Simulation summary

Within r²SCAN, CaPt₂ (space group P6₃/mmc) is found to have a mean Bader charge (Ca) of 1.42 e and a mean Bader charge (Pt) of -0.71 e.

Within r2SCAN+rVV10, C₁₁H₁₉ClNNbOSi (space group P-1) is found to have a mean Bader charge (N) of -1.19 e, a mean Bader charge (H) of 0.03 e, a mean Bader charge (Nb) of 2.34 e, a mean Bader charge (Si) of 3.05 e, a mean Bader charge (C) of -0.25 e and a mean Bader charge (O) of -1.44 e.

Ti₃NbS₈ (space group R-3m) was studied in r2SCAN+rVV10, where its mean Bader charge (Ti) equals 1.83 e, its mean Bader charge (Nb) equals 1.97 e and its mean Bader charge (S) equals -0.93 e.

Within r²SCAN, MgPdCm2O6 (space group P21/c) is found to have a mean Bader charge (Mg) of 1.75 e, a mean Bader charge (Pd) of 1.46 e, a mean Bader charge (Cm) of 2.13 e and a mean Bader charge (O) of -1.24 e.